Calculated properties

formula & space group & case & method & remark & isotropic ⁷⁵As hyperfine coupling a [MHz] & axial ⁷⁵As hyperfine coupling b (A∥ = a + 2b) [MHz] \\
\hline
zinc-blende GaAs & F-43m & vanadium (V, which isn't a vacancy) on Ga's site, charge 0, spin 1, about Td symmetry, nucleus: As with 4 Ga at 2.45 to 2.46 Å, 6.18 Å from the atom with the most spin, mean of 12 alike & r²SCAN on HSE06 geometries & the isotropic part lacks core polarization; in a test radical the isotropic part was over 25% off the all-electron value & -0.72 & -0.64 \\